At the r²SCAN+rVV10//rev-vdW-DF2 level, *Rh(CH2CHCH2) + *O → *Rh(CH2CHCH) + *OH on Rh(100) (remark: this method puts whole depositions too far uphill) shows a reaction energy (each species adsorbed separately) of -0.15 eV.
At the rev-vdW-DF2 level, the reaction Cu(cyclo[CH2CH2CHCHCH2CHCHCH])* → Cu* + cyclo[CH2CH2CHCHCH2CHCHCH]* on Al/Cu-terminated η2-CuAl(001) (axes b < c < a) (remark: this method puts whole depositions too far uphill) shows a reaction energy (each species adsorbed separately) of -0.08 eV.